First-principles data

compound; space group; method; remark; net spin moment [μ_B/atom]
In3RbO5; Pnma, no. 62; DFT (r2SCAN); -; 0.00
VCo2Te2; Pnma, no. 62; r2SCAN+rVV10; the magnetic order is undecided; 0.00